MnF3 in C2/c by a test of r²SCAN+rVV10's magnetic order (no splitting calculated) → mean AM spin splitting at the HSE06 level 0.000 eV
CrNaH4 in #4 by a test of r²SCAN's magnetic order (no splitting calculated) → mean AM spin splitting at the HSE06 level 0.000 eV